Simulation summary

- B3F3H3N3 [No. 167]: r2SCAN+rVV10 mean Bader charge on boron atoms 2.37 e, mean Bader charge on nitrogen atoms -1.97 e, mean Bader charge on hydrogen atoms 0.46 e, mean Bader charge on fluorine atoms -0.86 e
- InRu6Zr5 [No. 71]: DFT-r2SCAN ⟨ε_2^inter⟩ (800–2500 nm) 26
- RaCoOsO6 [P312]: r2SCAN+U net magnetic moment μ 0.0 μ_B/atom
- Ca2Rh3As4 [Fmmm]: DFT-r2SCAN average Bader volume of Ca 13.9 Å^3, average Bader volume of Rh 18.7 Å^3, average Bader volume of As 22.6 Å^3
- HNbS2 [No. 160]: r2SCAN+rVV10 shifted to the HSE06 gap calculated energy difference ΔE (absorption onset minus band gap) 0.36 eV, photon energy hν at the 10 per micron onset of direct absorption 3.10 eV, direct optical absorption coefficient α at λ = 589 nm 0.00 per μm, maximum theoretical PV efficiency for a 0.5-micrometer-thick absorber (direct absorption only) 6.6 %
- Bi3Ca9N2 [No. 164]: r2SCAN+rVV10 E_form -1.1 eV per atom
- C15Nd12Re5 [No. 189]: DFT-r2SCAN density of states at the Fermi energy including spin-orbit interaction 0.21 per eV per atom
- Ba3O9PuU2 [No. 8]: DFT-HSE06 calculated electronic band gap 2.0 eV
- AcAtS [No. 166]: r2SCAN+rVV10 shifted to the HSE06 gap photon energy hν at the 1 per micron onset of direct absorption 4.14 eV, calculated energy difference ΔE (absorption onset minus band gap) 0.53 eV, photon energy hν at the 10 per micron onset of direct absorption 4.29 eV, direct optical absorption coefficient α at λ = 589 nm 0.00 per μm, maximum theoretical PV efficiency for a 0.5-micrometer-thick absorber (direct absorption only) 0.0 %
- CsGdTe2 [R-3m]: r2SCAN+rVV10 effective mass of electrons in the (001) plane 0.50 m0, electron m* (∥ c) 0.70 m0
- Ge4Pd3Y2 [No. 64]: DFT-r2SCAN N_4d(E_F) of Y in states/(eV·Y atom) 0.58, N_4d(E_F) of Pd in states/(eV·Pd atom) 0.29, N_4s(E_F) of Ge in states/(eV·Ge atom) 0.046, N_4p(E_F) of Ge in states/(eV·Ge atom) 0.34
- C10H18CuN2O8 [No. 14]: r2SCAN+rVV10 shifted to the HSE06 gap photon energy hν at the 1 per micron onset of direct absorption 3.49 eV, calculated energy difference ΔE (absorption onset minus band gap) 0.00 eV, photon energy hν at the 10 per micron onset of direct absorption 3.50 eV, direct optical absorption coefficient α at λ = 589 nm 0.00 per μm, maximum theoretical PV efficiency for a 0.5-micrometer-thick absorber (direct absorption only) 1.1 %
- FrHO7S2 [No. 2]: r2SCAN shifted to the HSE06 gap photon energy hν at the 1 per micron onset of direct absorption 8.44 eV, calculated energy difference ΔE (absorption onset minus band gap) 1.20 eV, photon energy hν at the 10 per micron onset of direct absorption 9.05 eV, direct optical absorption coefficient α at λ = 589 nm 0.00 per μm, maximum theoretical PV efficiency for a 0.5-micrometer-thick absorber (direct absorption only) 0.0 %
- BrCl2Np [No. 9]: r2SCAN+rVV10 volume 33 Å^3/atom
- MgPtSi2 [P21/m]: DFT-r2SCAN E_form -0.5 eV per atom
- V7Au [I4/mmm]: DFT-r2SCAN volume 14 Å^3/atom